compound & system & theory & remark & result \\
\hline
ligand-exchange pathway from SnCl4 + SiH2I2 to SnCl3I + SiH2ClI in the gas phase & - & transition-state theory with Eckart tunneling on ωB97M-V//ωB97X-D3(BJ) & not checked against measurements & log10(k∞/k_coll) at 100 °C -19.6; log10(k∞/k_coll) at 200 °C -16.6; log10(k∞/k_coll) at 300 °C -14.6; log10(k∞/k_coll) at 400 °C -13.2 \\
pristine (100) surface of TiN & reaction Hf(NMe2)4 → C8H23HfN4* + H* (by C-H scission, on the surface's metal atoms; Hf(NMe2)4 = tetrakis(dimethylamido)hafnium) at a full inhibitor layer of acetic acid (bound by AcOH → C2H3O2* + ½ H2; 5.6 per nm²), cell footprint 1.78 nm², gas pressure set to 10 Pa & transition-state theory on rev-vdW-DF2//r2SCAN+rVV10 & not checked against measurements; from a constrained structure, not a true saddle; with estimated vibrations & log10 of the fraction of impinging molecules that react at 250 °C -37.9 \\
bare W(110) slab & reaction Mo(PhEt)2 → C16H19Mo* + H* (by C-H scission; Mo(PhEt)2 = bis(ethylbenzene)molybdenum) at a full inhibitor layer of butanethiol (bound by BuSH → C4H9* + S* + ½ H2; 2.7 per nm²), less one molecule per cell,, cell footprint 1.48 nm², gas pressure set to 10 Pa & transition-state theory on r2SCAN+rVV10 & not checked against measurements; a structure isn't fully relaxed; with estimated vibrations & log10 of the fraction of impinging molecules that react at 250 °C 0.0 \\
a-WO3 with 4.1 OH/nm² (W native oxide model) & reaction O-H* + Hf(NMe2)4 → O-Hf(NMe2)3* + HNMe2 (Hf(NMe2)4 = tetrakis(dimethylamido)hafnium) at a full inhibitor layer of trimethoxy(propyl)silane (bound by Si(nPr)(OMe)3 + H* → SiC5H13O2* + CH4O; 2.0 per nm²), cell footprint 1.46 nm², gas pressure set to 10 Pa & transition-state theory on optB88-vdW//r2SCAN+rVV10 & not checked against measurements; from a constrained structure, not a true saddle; one patch of a glass that a learned potential made; with estimated vibrations & log10 of the fraction of impinging molecules that react at 250 °C -13.4 \\
bare Ru(0001) slab & reaction RuO4 → RuO3* + O* at a full inhibitor layer of 2,2,6,6-tetramethyl-3,5-heptanedione (enol) (bound by Hthd → C11H19O2* + ½ H2; 1.9 per nm²), cell footprint 1.57 nm², gas pressure set to 10 Pa & transition-state theory on optB88-vdW//r2SCAN+rVV10 & not checked against measurements; from a constrained structure, not a true saddle; the inhibitors move aside, over an unknown barrier; the top may be a constrained point on the way into the layer; with estimated vibrations & log10 of the fraction of impinging molecules that react at 250 °C 0.0 \\
bare Mo(110) slab & reaction MoO2Cl2 → MoO2Cl* + Cl* at a full inhibitor layer of butyl(dimethylamino)dimethylsilane (bound by SiMe2(nBu)(NMe2) → SiC8H20N* + ½ H2; 2.0 per nm²), less one molecule per cell,, cell footprint 1.54 nm², gas pressure set to 10 Pa & transition-state theory on rev-vdW-DF2//r2SCAN+rVV10 & not checked against measurements; an upper limit; with estimated vibrations & log10 of the fraction of impinging molecules that react at 400 °C 0.0 \\
gas-phase protolysis Ir(MeCp)(cod) + HI → Ir(cod)I + MeCpH & MeCpH: 1-methylcyclopentadiene, cod: 1,5-cyclooctadiene & transition-state theory with Eckart tunneling on ωB97M-V//ωB97X-D3(BJ) & this method missed its lab check on rates & log10(k∞/k_coll) at 100 °C -14.0; log10(k∞/k_coll) at 200 °C -12.1; log10(k∞/k_coll) at 300 °C -10.8; log10(k∞/k_coll) at 400 °C -9.9 \\
gas-phase reaction Hf(CH3O)3Cp + Si(NH2)4 → Hf(CH3O)2(NH2)Cp + Si(NH2)3(OCH3) & second reactant: a molecular model of an amino group; surface modeled: silicon nitride & transition-state theory with Eckart tunneling on ωB97M-V//ωB97X-D3(BJ) & not checked against measurements; another of the model's groups binds in the highest saddle, which may lie too low; overstated, as the saddle lies below the reactants & log10(k∞/k_coll) at 100 °C -5.6; log10(k∞/k_coll) at 200 °C -6.1; log10(k∞/k_coll) at 300 °C -6.3; log10(k∞/k_coll) at 400 °C -6.4 \\
OH-terminated amorphous Al2O3 (7.2 OH nm⁻²) & reaction [C4H10O3P]* + Mo(PhEt)2 → [C4H10O3P]Mo(PhEt)* + PhEt (Mo(PhEt)2 = bis(ethylbenzene)molybdenum) at a full inhibitor layer of butylphosphonic acid (bound by BuPO3H2 + OH* → PC4H10O3* + H2O; 5.4 per nm²), less one molecule per cell,, cell footprint 1.11 nm², gas pressure set to 10 Pa & transition-state theory on r2SCAN+rVV10 & not checked against measurements; from a constrained structure, not a true saddle; one patch of a glass that a learned potential made; the products lie above the transition state; the reference layer relaxed to a lower form; the slab has a lower form; with estimated vibrations & log10 of the fraction of impinging molecules that react at 250 °C -23.2 \\
silylation channel of the gas-phase AlF3 + SiH4 reaction leading to Al(SiH3)F2 + HF & - & transition-state theory with Eckart tunneling on ωB97M-V//ωB97X-D3(BJ) & not checked against measurements & log10(k∞/k_coll) at 100 °C -25.8; log10(k∞/k_coll) at 200 °C -20.9; log10(k∞/k_coll) at 300 °C -17.7; log10(k∞/k_coll) at 400 °C -15.4 \\
the gas-phase abstraction Ni(dmap)2 + H → Ni(CH3N(CH3)CH2CH(CH2)O)(dmap) + H2 & dmap: 1-dimethylamino-2-propoxide & transition-state theory with Eckart tunneling on ωB97M-V//ωB97X-D3(BJ) & not checked against measurements; spin-contaminated & log10(k∞/k_coll) at 100 °C -7.3; log10(k∞/k_coll) at 200 °C -6.2; log10(k∞/k_coll) at 300 °C -5.5; log10(k∞/k_coll) at 400 °C -4.9 \\
silylation channel of the gas-phase AlH(CH3)2 + Si2Cl6 reaction leading to AlH(SiCl3)(CH3) + SiCl3CH3 & - & transition-state theory with Eckart tunneling on ωB97M-V//ωB97X-D3(BJ) & not checked against measurements & log10(k∞/k_coll) at 100 °C -19.6; log10(k∞/k_coll) at 200 °C -16.8; log10(k∞/k_coll) at 300 °C -15.0; log10(k∞/k_coll) at 400 °C -13.6 \\
gas-phase reaction WCl5 + Si(OCH3)(OSiH3)3 → W(CH3O)Cl4 + SiCl(OSiH3)3 & second reactant: a molecular model of a methoxy group; surface modeled: silica & transition-state theory with Eckart tunneling on ωB97M-V//ωB97X-D3(BJ) & not checked against measurements; strong spin-orbit coupling is left out & log10(k∞/k_coll) at 100 °C -11.0; log10(k∞/k_coll) at 200 °C -10.4; log10(k∞/k_coll) at 300 °C -9.9; log10(k∞/k_coll) at 400 °C -9.6 \\
the gas-phase reaction Al(CH3CH(CH3)O)(CH3)2 + SiH(NH2)3 → AlH(CH3CH(CH3)O)(CH3) + Si(CH3)(NH2)3 & second reactant: a molecular model of a hydride on nitride; surface modeled: silicon nitride & transition-state theory with Eckart tunneling on ωB97M-V//ωB97X-D3(BJ) & not checked against measurements; the pair has a much lower bound form, so the molecule may stay on the site instead; another of the model's groups binds in the highest saddle, which may lie too low & log10(k∞/k_coll) at 100 °C -14.6; log10(k∞/k_coll) at 200 °C -13.3; log10(k∞/k_coll) at 300 °C -12.5; log10(k∞/k_coll) at 400 °C -11.9 \\
gas-phase reaction HfCp2Cl2 + SiH(OSiH3)3 → HfHCp2Cl + SiCl(OSiH3)3 & second reactant: a molecular model of a hydride; surface modeled: silica & transition-state theory with Eckart tunneling on ωB97M-V//ωB97X-D3(BJ) & not checked against measurements; part of the path wasn't followed, so the barrier may be higher & log10(k∞/k_coll) at 100 °C -18.9; log10(k∞/k_coll) at 200 °C -16.4; log10(k∞/k_coll) at 300 °C -14.8; log10(k∞/k_coll) at 400 °C -13.6 \\
ligand-exchange pathway from Ta(CH3)3Cl2 + Si2H6 to TaH(CH3)2Cl2 + CH3SiH2SiH3 in the gas phase & - & transition-state theory with Eckart tunneling on ωB97M-V//ωB97X-D3(BJ) & not checked against measurements & log10(k∞/k_coll) at 100 °C -22.2; log10(k∞/k_coll) at 200 °C -18.8; log10(k∞/k_coll) at 300 °C -16.5; log10(k∞/k_coll) at 400 °C -14.9 \\